{"formula": "Sn3W2O9", "sg": "P21/c", "xc": "r²SCAN", "atomic volume [Å^3/atom]": 19}